Calculated properties

supported Re_4 cluster on bare RuAl(110), prior to any reaction with the substrate / DFT (PBEsol) (remark: the same calculation in r2SCAN+rVV10 missed its lab check) / energy of the heaped or upright form relative to the flat-lying form: 1.95 eV
c-Si, Pt(Si)-Sn(Si) complex, charge -1, spin 1/2, about C1 symmetry, nucleus: Si with 4 Si at 2.36 Å, 5.9 Å from the atom with the most spin, mean of 2 alike / r2SCAN on HSE06 geometries (remark: sensitive to the k-mesh; rough, as it's sensitive to the k-mesh; the isotropic part lacks core polarization) / ²⁹Si isotropic hf coupling (Axx + Ayy + Azz)/3: -35.9 MHz / axial component b of the ²⁹Si hyperfine tensor (A∥ = a + 2b): -3.93 MHz
amorphous oxide of Ga and Zn in the atomic ratio 1:1, O atom (neighbours Ga at 1.86 Å (which has 4 O), Ga at 1.86 Å (5 O), Zn at 2.21 Å (4 O), Zn at 2.27 Å (5 O); 2.61 Å from the defect) at an O vacancy (charge +2; the missing O was bonded to 2 Ga and 1 Zn; nearest metals Zn at 1.5 Å, Ga at 2.1 Å, Ga at 2.9 Å, Zn at 3.1 Å and Ga at 3.3 Å), broadening of 1 eV, energy axis shifted so the ZnO peak matches experiment / r2SCAN with half a core hole (remark: not checked against measurements; a learned potential made the glass; includes a lasting rearrangement of the glass) / absolute height of the 1st of 3 peaks in the oxygen K-edge absorption spectrum: 1.36 Mb / O K-edge XAS peak cross-section (peak 2 of 3): 1.03 Mb / O K-edge XANES peak cross-section (peak 3 of 3): 0.52 Mb
[CaBr(H2O)6]+ in water, capped octahedral shape, total spin S = 0 / ωB97M-V/SMD//B3LYP-D4 with no outer waters / highest occupied orbital eigenvalue εH: -9.231 eV / lowest unoccupied MO energy (orbital may be spatially diffuse): 0.339 eV / ΔE_solv (continuum model): -342.1 kJ mol⁻¹ / electric dipole moment μ (centre-of-mass origin): 17.78 D